Computed values

Compound; System; Functional; Remark; E_B(Hf 4f7/2) (adsorbate-free surface E_vac = 0, calibrated to one experimental line) [eV]
hydroxylated monoclinic HfO2(-111), with 2.3 terminal OH, 2.3 bridging OH and 2.3 H2O per nm²; "surface Hf atom (bonded to 6 O, and to C of the adsorbate; 2.0 Å below the adsorbate-free surface's top heavy atom) beside intact adsorbed hexafluoroacetylacetone (enol), coverage 0.76 per nm²"; HSE06 ΔSCF on r²SCAN+rVV10 geometries; "its lab check passed, but had no case like this; its calibration, in a metal, may not carry over; at best metastable, as a reacted form is lower; a bond of the surface opens; less sure for a transition metal in a compound"; 20.94